{"formula": "m-HfO₂", "case": "C–W defect pair (C_O–W_Hf), charge +1, spin 1/2, on the O site with 4 Hf at a mean 2.20 Å, about C1 symmetry, nucleus: W with 6 O at 1.89 to 2.25 Å and 1 C at 1.91 Å, part of the defect, 1.91 Å from the atom with the most spin", "xc": "DD-PBE0 on HSE06 geometries", "remark": "transition-metal guests' couplings missed their lab check; this charge is never the stable one; the isotropic part lacks core polarization", "axial ¹⁸³W hyperfine coupling b (A∥ = a + 2b) [MHz]": 3.36}
{"formula": "ZnGaInO₄", "sg": "P2/m", "case": "W–Zn defect pair (W_In–Zn_Ga), Ga and Zn ordered in rows, charge 0, spin 1, on the In site with 6 O at a mean 2.19 Å, about Cs symmetry, nucleus: W with 6 O at 2.02 to 2.14 Å, part of the defect and with the most spin", "xc": "DD-PBE0 on HSE06 geometries", "remark": "transition-metal guests' couplings missed their lab check; sensitive to the k-mesh; rough, as it's sensitive to the k-mesh; the orbital term is left out, and may be large; the isotropic part lacks core polarization", "axial ¹⁸³W hyperfine coupling b (A∥ = a + 2b) [MHz]": 16.5}
{"formula": "ZrHfO₄", "sg": "Pc", "case": "La–W defect pair (La_Zr–W_Hf), polar orthorhombic phase, Hf and Zr in alternate (001) planes, charge 0, spin 1/2, about C1 symmetry, nucleus: W with 7 O at 1.85 to 2.28 Å, part of the defect and with the most spin", "xc": "DD-PBE0 on HSE06 geometries", "remark": "transition-metal guests' couplings missed their lab check; the orbital term is left out, and may be large; the isotropic part lacks core polarization", "axial ¹⁸³W hyperfine coupling b (A∥ = a + 2b) [MHz]": -35.5}